Compound  System  Method  Remark  Q_Bader of O (ground state) [e]  Final-state partial charge on O from Bader analysis, including the charge of the core hole [e]
Ru(0001) surface with a 1/4 ML p(2×2) oxygen adlayer in hcp hollow sites  surface O atom (bonded to 3 Ru, and to Si of the adsorbate; 0.2 Å above the adsorbate-free surface's top heavy atom) beside intact adsorbed Si2Cl6, surface coverage 0.99 nm⁻²  r²SCAN on r²SCAN+rVV10 geometries  at best metastable, as a reacted form is lower  -1.22  -0.83